First-principles data

| crystal | symmetry | functional | mean atomic volume [Å³ per atom] |
|---|---|---|---|
| lithium platinum oxide Li2PtO2 | Immm | DFT (PBEsol) | 10.4 |
| Na7InS3 | I4/mmm | DFT (PBEsol) | 23.5 |